Task: estimate the ωB97M-V/SMD//B3LYP-D4 result for the aqueous oxidation of the Si-Si bond of SiH(OSiH3)2-SiH3 (a cluster model of silicon's native oxide) by peracetic acid (3 extra explicit H2O, [etchant] = 1 M, multistep oxidation pathway) (remark: this method missed its lab check).
Answer: electronic energy of the reactant complex relative to the separated reactants -36.5 kJ/mol, electronic energy of the first transition state relative to the separated reactants (Si-O forms and 2 H transfers) 5.5 kJ/mol, electronic energy of the intermediate relative to the separated reactants (adduct) -1.0 kJ/mol, electronic energy of the second transition state relative to the separated reactants (Si-O forms, Si-Si breaks, O-O breaks and 2 H transfers) 19.4 kJ/mol and electronic energy of the product complex relative to the separated reactants -602.3 kJ/mol

Task: estimate the ωB97M-V/SMD//B3LYP-D4 result for the aqueous cleavage of the Si-O bond of SiH3-OH by F⁻ (3 further explicit waters, etchant at 1 mol/L, associative path) (remark: this method missed its lab check).
Answer: electronic energy of the reactant complex relative to the separated reactants -39.9 kJ/mol, electronic energy of the first transition state relative to the separated reactants (Si-F forms) -27.7 kJ/mol, electronic energy of the intermediate relative to the separated reactants (adduct) -35.6 kJ/mol and electronic energy of the product complex relative to the separated reactants -35.1 kJ/mol

Task: estimate the ωB97M-V/SMD//B3LYP-D4 result for the wet-etch step in which liquid water breaks the Si-C bond of Si(CH2SiH3)(OH)2-CH2SiH3 (cluster model for SiC or SiCO) (3 additional explicit water molecules, pure water, direct pathway without an adduct) (remark: this method missed its lab check).
Answer: electronic energy of the reactant complex relative to the separated reactants -37.8 kJ/mol, electronic energy of the transition state relative to the separated reactants (Si-O forms, Si-C breaks and 4 H transfers) 136.8 kJ/mol and electronic energy of the product complex relative to the separated reactants -115.3 kJ/mol

Q: What does ωB97M-V/SMD//B3LYP-D4 give for the aqueous oxidation of the Si-Si bond of SiH2(OH)-SiH2PH2 (a cluster model of phosphorus-doped silicon) by peracetic acid (3 extra explicit H2O, [etchant] = 1 M, multistep oxidation pathway) (remark: this method missed its lab check)?
A: The electronic energy of the reactant complex relative to the separated reactants is -35.7 kJ/mol, the electronic energy of the first transition state relative to the separated reactants (Si-O forms and 2 H transfers) is 19.4 kJ/mol, the electronic energy of the intermediate relative to the separated reactants (adduct) is 5.2 kJ/mol, the electronic energy of the second transition state relative to the separated reactants (Si-O forms, Si-Si breaks and O-O breaks) is 17.0 kJ/mol and the electronic energy of the product complex relative to the separated reactants is -590.9 kJ/mol.

Task: estimate the ωB97M-V/SMD//B3LYP-D4 result for H2SO4-induced Si–O bond scission in Si(OSiH3)2(CH3)–OSiH3 (low-k OSG cluster model) in water (associative route in 1 M pre-associated etchant with 3 extra explicit solvent waters) (remark: this method missed its lab check).
Answer: electronic energy of the reactant complex relative to the separated reactants -39.2 kJ/mol, electronic energy of the first transition state relative to the separated reactants (Si-O forms and H transfer) 17.5 kJ/mol, electronic energy of the intermediate relative to the separated reactants (adduct) 9.3 kJ/mol, electronic energy of the second transition state relative to the separated reactants (Si-O breaks and H transfer) 13.1 kJ/mol and electronic energy of the product complex relative to the separated reactants -34.5 kJ/mol

Task: estimate the ωB97M-V/SMD//B3LYP-D4 result for the reaction Si(OH)3-SiH3 + HF2⁻ (Si-Si cleavage, aqueous, Si cluster model) (1 further explicit water, etchant at 1 mol/L, associative path) (remark: this method missed its lab check; with so few waters the separated reactants lie too high, so the etchant seems too reactive).
Answer: electronic energy of the reactant complex relative to the separated reactants -48.1 kJ/mol, electronic energy of the first transition state relative to the separated reactants (Si-F forms) -21.7 kJ/mol, electronic energy of the intermediate relative to the separated reactants (adduct) -43.8 kJ/mol, electronic energy of the second transition state relative to the separated reactants (Si-Si breaks and 3 H transfers) -1.8 kJ/mol and electronic energy of the product complex relative to the separated reactants -163.2 kJ/mol

Task: estimate the ωB97M-V/SMD//B3LYP-D4 result for H2PO4⁻-mediated W–O bond scission in the WO3 model cluster WO2(OH)-OWO2OH in water (3 extra explicit H2O, [etchant] = 1 M, incoming ligand coordinates to the metal first) (remark: this method missed its lab check; includes the metal's uptake of water; the metal may hold too few waters; forms with a further bridge, which can be much lower, were left out).
Answer: electronic energy of the reactant complex relative to the separated reactants -97.0 kJ/mol, electronic energy of the first transition state relative to the separated reactants (W-O forms and H transfer) -90.9 kJ/mol, electronic energy of the intermediate relative to the separated reactants (with the bond whole and a new group other than water on the metal) -143.9 kJ/mol, electronic energy of the second transition state relative to the separated reactants (W-O breaks) -95.2 kJ/mol and electronic energy of the product complex relative to the separated reactants -107.8 kJ/mol

Task: estimate the ωB97M-V/SMD//B3LYP-D4 result for HF2⁻-mediated Si–O bond scission in the SiO2 model cluster Si(OH)3-OSiH3 in water (2 additional explicit H₂O, etchant at 1 mol L⁻¹, associative reaction path) (remark: this method missed its lab check).
Answer: electronic energy of the reactant complex relative to the separated reactants -54.9 kJ/mol, electronic energy of the first transition state relative to the separated reactants (Si-F forms) -24.1 kJ/mol, electronic energy of the first intermediate relative to the separated reactants (adduct) -39.4 kJ/mol, electronic energy of the second transition state relative to the separated reactants (H transfer) -32.6 kJ/mol, electronic energy of the second intermediate relative to the separated reactants (adduct) -34.7 kJ/mol and electronic energy of the third transition state relative to the separated reactants (Si-O breaks) -30.0 kJ/mol

Task: estimate the ωB97M-V/SMD//B3LYP-D4 result for the aqueous cleavage of the In-O bond of In(OH)2(H2O)-OZn(OH)(H2O)2 (a cluster model of an oxide of In, Ga, Zn or Sn, such as IGZO or ITO) by oxalic acid (3 extra explicit H2O, [etchant] = 1 M, incoming ligand coordinates to the metal first) (remark: this method missed its lab check; includes the metal's uptake of water; the metal may hold too few waters; forms with a further bridge, which can be much lower, were left out).
Answer: electronic energy of the reactant complex relative to the separated reactants -155.2 kJ/mol, electronic energy of the first transition state relative to the separated reactants (In-O forms) -141.6 kJ/mol, electronic energy of the first intermediate relative to the separated reactants (with the bond whole and a new group other than water on the metal) -169.1 kJ/mol, electronic energy of the second transition state relative to the separated reactants (In-O forms) -140.4 kJ/mol, electronic energy of the second intermediate relative to the separated reactants (with the bond whole and a new group other than water on the metal) -188.3 kJ/mol and electronic energy of the third transition state relative to the separated reactants (In-O breaks) -134.2 kJ/mol

Q: What does ωB97M-V/SMD//B3LYP-D4 give for HF-induced Si–N bond breaking in water at the Si(NH2)-NH vertex of a Si4(NH)6 cage that represents silicon nitride and carries H at its remaining vertices (direct mechanism with no adduct intermediate, 3 additional explicit waters, etchant concentration 1 mol/L) (remark: this method missed its lab check)?
A: The electronic energy of the reactant complex relative to the separated reactants is -60.4 kJ/mol, the electronic energy of the transition state relative to the separated reactants (Si-F forms and Si-N breaks) is -44.8 kJ/mol and the electronic energy of the product complex relative to the separated reactants is -162.1 kJ/mol.

Q: What does ωB97M-V/SMD//B3LYP-D4 give for H2SO4-induced Si–O bond scission in Si(CH3)(OH)2–OSiH3 (low-k OSG cluster model) in water (associative route in 1 M pre-associated etchant with 3 extra explicit solvent waters) (remark: this method missed its lab check)?
A: The electronic energy of the reactant complex relative to the separated reactants is -56.3 kJ/mol, the electronic energy of the first transition state relative to the separated reactants (Si-O forms and H transfer) is -8.5 kJ/mol, the electronic energy of the intermediate relative to the separated reactants (adduct) is -16.6 kJ/mol, the electronic energy of the second transition state relative to the separated reactants (Si-O breaks and H transfer) is 18.7 kJ/mol and the electronic energy of the product complex relative to the separated reactants is -35.0 kJ/mol.

Q: What does ωB97M-V/SMD//B3LYP-D4 give for Ge–O bond cleavage in GeH2(SiH3)-OH (a cluster model of SiGe) by HF together with H3O⁺ in aqueous solution (associative route in 1 M pre-associated etchant with 3 extra explicit solvent waters) (remark: this method missed its lab check)?
A: The electronic energy of the reactant complex relative to the separated reactants is -45.0 kJ/mol, the electronic energy of the intermediate relative to the separated reactants (adduct) is -59.8 kJ/mol and the electronic energy of the product complex relative to the separated reactants is -61.2 kJ/mol.

Q: What does ωB97M-V/SMD//B3LYP-D4 give for the solution-phase Si-Si bond oxidation of Si(OH)3-SiH3 (Si cluster model, oxidizer: Cl2, solvent: water) (3 extra explicit waters, c(etchant) = 1 mol/L, oxidation in one step) (remark: this method missed its lab check)?
A: The electronic energy of the reactant complex relative to the separated reactants is -44.9 kJ/mol, the electronic energy of the transition state relative to the separated reactants (2 Si-Cl bonds form, Si-Si breaks and Cl-Cl breaks) is 20.1 kJ/mol and the electronic energy of the product complex relative to the separated reactants is -480.1 kJ/mol.

Task: estimate the ωB97M-V/SMD//B3LYP-D4 result for the Si–N bond-breaking reaction between HF2⁻ and a cluster mimicking silicon nitride (Si(NH2)3-N(SiH3)2) under aqueous conditions (3 additional explicit H₂O, etchant at 1 mol L⁻¹, associative reaction path) (remark: this method missed its lab check).
Answer: electronic energy of the reactant complex relative to the separated reactants -43.5 kJ/mol, electronic energy of the first transition state relative to the separated reactants (Si-F forms) -43.9 kJ/mol, electronic energy of the intermediate relative to the separated reactants (adduct) -89.2 kJ/mol, electronic energy of the second transition state relative to the separated reactants (Si-N breaks and H transfer) 9.5 kJ/mol and electronic energy of the product complex relative to the separated reactants -99.4 kJ/mol

Task: estimate the ωB97M-V/SMD//B3LYP-D4 result for the aqueous reaction in which the HO2⁻ anion oxidizes the silicon–germanium bond of the SiGe model cluster Si(GeH3)(OH)2-GeH3 (3 extra explicit H2O, [etchant] = 1 M, multistep oxidation pathway) (remark: this method missed its lab check).
Answer: electronic energy of the reactant complex relative to the separated reactants -79.6 kJ/mol, electronic energy of the first transition state relative to the separated reactants (Si-O forms) -51.9 kJ/mol, electronic energy of the intermediate relative to the separated reactants (adduct) -72.9 kJ/mol, electronic energy of the second transition state relative to the separated reactants (Ge-O forms, Si-Ge breaks, O-O breaks and H transfer) -52.7 kJ/mol and electronic energy of the product complex relative to the separated reactants -546.2 kJ/mol

Q: What does ωB97M-V/SMD//B3LYP-D4 give for the aqueous reaction between the OH⁻ anion and Si(OH)F2-F that breaks the Si–F bond (3 additional explicit H₂O, etchant at 1 mol L⁻¹, associative reaction path) (remark: this method missed its lab check)?
A: The electronic energy of the reactant complex relative to the separated reactants is -118.0 kJ/mol, the electronic energy of the first transition state relative to the separated reactants (Si-O forms and 2 H transfers) is -67.3 kJ/mol, the electronic energy of the intermediate relative to the separated reactants (adduct) is -157.0 kJ/mol, the electronic energy of the second transition state relative to the separated reactants (Si-F breaks) is -116.5 kJ/mol and the electronic energy of the product complex relative to the separated reactants is -131.9 kJ/mol.

Task: estimate the ωB97M-V/SMD//B3LYP-D4 result for the B-O bond-breaking reaction in wet etching of borosilicate glass (modeled as a B(OH)2-OSi(OH)3 cluster) by aqueous H3PO4 (3 additional explicit H₂O, etchant at 1 mol L⁻¹, associative reaction path) (remark: this method missed its lab check).
Answer: electronic energy of the reactant complex relative to the separated reactants -57.1 kJ/mol, electronic energy of the first transition state relative to the separated reactants (B-O forms) -34.1 kJ/mol, electronic energy of the intermediate relative to the separated reactants (adduct) -38.4 kJ/mol, electronic energy of the second transition state relative to the separated reactants (B-O breaks and H transfer) -12.1 kJ/mol and electronic energy of the product complex relative to the separated reactants -46.0 kJ/mol

Task: estimate the ωB97M-V/SMD//B3LYP-D4 result for Si-Br bond cleavage in SiH(SiH3)2-Br (cluster model of halogen-etched Si) by aqueous OH⁻ (direct mechanism with no adduct intermediate, 3 additional explicit waters, etchant concentration 1 mol/L) (remark: this method missed its lab check).
Answer: electronic energy of the reactant complex relative to the separated reactants -23.0 kJ/mol and electronic energy of the product complex relative to the separated reactants -168.4 kJ/mol

Q: What does ωB97M-V/SMD//B3LYP-D4 give for the silicon nitride wet-etch step in which aqueous H3O⁺ breaks the Si-N bond of the model cluster Si(NHSiH3)(NH2)2-NH2 by acid hydrolysis (3 additional explicit H₂O, etchant at 1 mol L⁻¹, associative reaction path) (remark: this method missed its lab check)?
A: The electronic energy of the reactant complex relative to the separated reactants is -87.3 kJ/mol, the electronic energy of the first transition state relative to the separated reactants (Si-O forms) is -78.3 kJ/mol, the electronic energy of the first intermediate relative to the separated reactants (adduct) is -95.5 kJ/mol, the electronic energy of the second transition state relative to the separated reactants (H transfer) is -82.6 kJ/mol, the electronic energy of the second intermediate relative to the separated reactants (adduct) is -85.1 kJ/mol and the electronic energy of the third transition state relative to the separated reactants (2 H transfers) is -79.7 kJ/mol.

Q: What does ωB97M-V/SMD//B3LYP-D4 give for the aqueous SiF3-OSi(OH)F2 + HF reaction (Si–O cleavage, SiO2 cluster model) (3 additional explicit H₂O, etchant at 1 mol L⁻¹, associative reaction path) (remark: this method missed its lab check)?
A: The electronic energy of the reactant complex relative to the separated reactants is -41.4 kJ/mol, the electronic energy of the first transition state relative to the separated reactants (Si-F forms and H transfer) is -38.6 kJ/mol, the electronic energy of the first intermediate relative to the separated reactants (adduct) is -82.4 kJ/mol, the electronic energy of the second transition state relative to the separated reactants (Si-O forms) is -61.8 kJ/mol, the electronic energy of the second intermediate relative to the separated reactants (adduct) is -75.0 kJ/mol and the electronic energy of the third transition state relative to the separated reactants (H transfer) is -73.1 kJ/mol.

Q: What does ωB97M-V/SMD//B3LYP-D4 give for NH3-induced Si–O bond scission in Si(CH3)(OH)2–OSiH3 (low-k OSG cluster model) in water (3 additional explicit H₂O, etchant at 1 mol L⁻¹, associative reaction path) (remark: this method missed its lab check)?
A: The electronic energy of the reactant complex relative to the separated reactants is -40.7 kJ/mol, the electronic energy of the first transition state relative to the separated reactants (Si-N forms) is -9.4 kJ/mol, the electronic energy of the intermediate relative to the separated reactants (adduct) is -24.4 kJ/mol, the electronic energy of the second transition state relative to the separated reactants (Si-O breaks) is 36.5 kJ/mol and the electronic energy of the product complex relative to the separated reactants is 12.0 kJ/mol.

Q: What does ωB97M-V/SMD//B3LYP-D4 give for the aqueous SiH3-SnH3 + HF reaction (Si–Sn cleavage, SiGeSn cluster model) (3 additional explicit H₂O, etchant at 1 mol L⁻¹, associative reaction path) (remark: this method missed its lab check)?
A: The electronic energy of the reactant complex relative to the separated reactants is -17.9 kJ/mol, the electronic energy of the first transition state relative to the separated reactants (Si-F forms and 2 H transfers) is 23.6 kJ/mol, the electronic energy of the first intermediate relative to the separated reactants (adduct) is 19.1 kJ/mol, the electronic energy of the second intermediate relative to the separated reactants (with the bond broken and a new group on the center) is 14.0 kJ/mol, the electronic energy of the third transition state relative to the separated reactants (2 H transfers) is 26.9 kJ/mol and the electronic energy of the product complex relative to the separated reactants is -78.1 kJ/mol.

Task: estimate the ωB97M-V/SMD//B3LYP-D4 result for the reaction of F⁻(aq) with the low-k SiOCH model cluster Si(CH3)2(OH)-OSi(OH)3 that breaks the Si–O bond (direct mechanism with no adduct intermediate, 3 additional explicit waters, etchant concentration 1 mol/L) (remark: this method missed its lab check).
Answer: electronic energy of the reactant complex relative to the separated reactants -76.3 kJ/mol, electronic energy of the transition state relative to the separated reactants (Si-F forms and Si-O breaks) 16.1 kJ/mol and electronic energy of the product complex relative to the separated reactants -40.9 kJ/mol

Task: estimate the ωB97M-V/SMD//B3LYP-D4 result for OH⁻-mediated Si–O bond scission in the SiO2 model cluster Si(OH)3-OSi(OH)3 in water (1 further explicit water, etchant at 1 mol/L, associative path) (remark: this method missed its lab check; with so few waters the separated reactants lie too high, so the etchant seems too reactive).
Answer: electronic energy of the reactant complex relative to the separated reactants -117.7 kJ/mol, electronic energy of the first transition state relative to the separated reactants (Si-O forms) -70.7 kJ/mol, electronic energy of the intermediate relative to the separated reactants (adduct) -104.9 kJ/mol, electronic energy of the second transition state relative to the separated reactants (Si-O breaks) -74.4 kJ/mol and electronic energy of the product complex relative to the separated reactants -103.0 kJ/mol

Q: What does ωB97M-V/SMD//B3LYP-D4 give for aqueous-phase H3PO4 attack cleaving the Ge–N linkage of the Ge(OH)3-NHGe(OH)3 cluster representing an oxidized germanium nitride surface (3 additional explicit H₂O, etchant at 1 mol L⁻¹, associative reaction path) (remark: this method missed its lab check)?
A: The electronic energy of the reactant complex relative to the separated reactants is -74.3 kJ/mol, the electronic energy of the first transition state relative to the separated reactants (Ge-O forms) is -71.9 kJ/mol, the electronic energy of the intermediate relative to the separated reactants (adduct) is -95.6 kJ/mol, the electronic energy of the second transition state relative to the separated reactants (Ge-N breaks) is -73.1 kJ/mol and the electronic energy of the product complex relative to the separated reactants is -108.1 kJ/mol.

Q: What does ωB97M-V/SMD//B3LYP-D4 give for the aqueous oxidation of the Si-Si bond of SiF-Si under the dimer of a nine-atom cage cut from Si(100) and capped with H (a cluster model of silicon) by peracetic acid (3 extra explicit H2O, [etchant] = 1 M, multistep oxidation pathway) (remark: this method missed its lab check)?
A: The electronic energy of the reactant complex relative to the separated reactants is -31.8 kJ/mol, the electronic energy of the first transition state relative to the separated reactants (Si-O forms and H transfer) is 5.4 kJ/mol, the electronic energy of the intermediate relative to the separated reactants (adduct) is 1.2 kJ/mol, the electronic energy of the second transition state relative to the separated reactants (Si-O forms, Si-Si breaks, O-O breaks and H transfer) is 18.9 kJ/mol and the electronic energy of the product complex relative to the separated reactants is -554.9 kJ/mol.

Task: estimate the ωB97M-V/SMD//B3LYP-D4 result for the aqueous cleavage of the Si-H bond of Si(OSiH3)3-H (a cluster model of silicon's native oxide) by two HF (associative route in 1 M pre-associated etchant with 3 extra explicit solvent waters) (remark: this method missed its lab check).
Answer: electronic energy of the reactant complex relative to the separated reactants -23.1 kJ/mol, electronic energy of the first transition state relative to the separated reactants (Si-F forms and 2 H transfers) -2.3 kJ/mol, electronic energy of the intermediate relative to the separated reactants (adduct) -19.8 kJ/mol, electronic energy of the second transition state relative to the separated reactants (Si-H breaks and 2 H transfers) 26.3 kJ/mol and electronic energy of the product complex relative to the separated reactants -106.2 kJ/mol

Q: What does ωB97M-V/SMD//B3LYP-D4 give for the aqueous cleavage of the Si-H bond of SiH-H on an edge of a ten-atom cage cut from silicon and capped with H, as on a (100) face (a cluster model of silicon) by F⁻ (3 additional explicit H₂O, etchant at 1 mol L⁻¹, associative reaction path) (remark: this method missed its lab check)?
A: The electronic energy of the reactant complex relative to the separated reactants is -25.8 kJ/mol, the electronic energy of the first transition state relative to the separated reactants (Si-F forms) is -11.6 kJ/mol, the electronic energy of the intermediate relative to the separated reactants (adduct) is -19.1 kJ/mol, the electronic energy of the second transition state relative to the separated reactants (Si-H breaks and H transfer) is 56.3 kJ/mol and the electronic energy of the product complex relative to the separated reactants is -65.3 kJ/mol.

Q: What does ωB97M-V/SMD//B3LYP-D4 give for water attack on cluster-modeled SiO2 (Si(OH)3-OSiH3) with Si-O bond rupture in aqueous solution (pure water, 6 explicit water molecules added, via the associative pathway) (remark: this method missed its lab check)?
A: The electronic energy of the reactant complex relative to the separated reactants is -59.2 kJ/mol, the electronic energy of the first transition state relative to the separated reactants (Si-O forms and H transfer) is 1.3 kJ/mol, the electronic energy of the first intermediate relative to the separated reactants (adduct) is -1.7 kJ/mol, the electronic energy of the second transition state relative to the separated reactants (H transfer) is 11.3 kJ/mol, the electronic energy of the second intermediate relative to the separated reactants (adduct) is 4.8 kJ/mol and the electronic energy of the third transition state relative to the separated reactants (Si-O breaks) is 3.4 kJ/mol.

Q: What does ωB97M-V/SMD//B3LYP-D4 give for the aqueous oxidation of the Si-Si bond of SiF-Si across the dimer of a nine-atom cage cut from Si(100) and capped with H (a cluster model of silicon) by HO2⁻ (3 extra explicit H2O, [etchant] = 1 M, multistep oxidation pathway) (remark: this method missed its lab check)?
A: The electronic energy of the reactant complex relative to the separated reactants is -30.8 kJ/mol, the electronic energy of the first transition state relative to the separated reactants (Si-O forms and H transfer) is -19.2 kJ/mol, the electronic energy of the first intermediate relative to the separated reactants (adduct) is -85.8 kJ/mol, the electronic energy of the second transition state relative to the separated reactants (Si-Si breaks) is -70.6 kJ/mol, the electronic energy of the second intermediate relative to the separated reactants (with the bond broken and a new group on the center) is -88.3 kJ/mol and the electronic energy of the third transition state relative to the separated reactants (Si-O forms, O-O breaks and 2 H transfers) is -36.4 kJ/mol.

Task: estimate the ωB97M-V/SMD//B3LYP-D4 result for ethylenediamine-mediated aqueous Si–N bond hydrolysis in the Si(OH)3-NHSiH3 cluster model of SiN_x (3 additional explicit H₂O, etchant at 1 mol L⁻¹, associative reaction path) (remark: this method missed its lab check).
Answer: electronic energy of the reactant complex relative to the separated reactants -63.9 kJ/mol, electronic energy of the first transition state relative to the separated reactants (Si-O forms and H transfer) -16.2 kJ/mol, electronic energy of the first intermediate relative to the separated reactants (adduct) -44.0 kJ/mol, electronic energy of the second transition state relative to the separated reactants (H transfer) -3.3 kJ/mol, electronic energy of the second intermediate relative to the separated reactants (adduct) -53.1 kJ/mol and electronic energy of the third transition state relative to the separated reactants (Si-N breaks) -47.2 kJ/mol

Task: estimate the ωB97M-V/SMD//B3LYP-D4 result for the aqueous cleavage of the Ge-N bond of Ge(OH)3-NHGeH3 (a cluster model of germanium oxynitride) by acid hydrolysis with H3O⁺ (3 additional explicit H₂O, etchant at 1 mol L⁻¹, associative reaction path) (remark: this method missed its lab check).
Answer: electronic energy of the reactant complex relative to the separated reactants -87.5 kJ/mol, electronic energy of the first transition state relative to the separated reactants (Ge-O forms) -79.0 kJ/mol, electronic energy of the first intermediate relative to the separated reactants (adduct) -99.9 kJ/mol, electronic energy of the second transition state relative to the separated reactants (H transfer) -80.5 kJ/mol, electronic energy of the second intermediate relative to the separated reactants (adduct) -83.0 kJ/mol and electronic energy of the third transition state relative to the separated reactants (Ge-N breaks and 2 H transfers) -47.4 kJ/mol